DFT results

[DFT-PBE] RbFeBr3 (Amm2): ρ = 4.08 g/cc, energy relative to the most stable decomposition products = 26 meV/atom, crystal binding energy relative to isolated atoms = 2.96 eV per atom
[DFT-PBE] TiMnGa (P63/mmc): ρ = 6.53 g/cc, energy relative to the most stable decomposition products = 44 meV/atom, crystal binding energy relative to isolated atoms = 4.24 eV per atom, density of states at the Fermi level = 0.56 per eV per atom
[DFT (r2SCAN)] CsCrCl2F (P3121): ρ = 3.94 g/cc, energy relative to the most stable decomposition products = 113 meV/atom, crystal binding energy relative to isolated atoms = 3.62 eV per atom
[DFT (r2SCAN)] Sr3CrRuO7 (I4mm): ρ = 5.71 g/cc, energy relative to the most stable decomposition products = 40 meV/atom, crystal binding energy relative to isolated atoms = 5.43 eV per atom, density of states at the Fermi level = 0.28 per eV per atom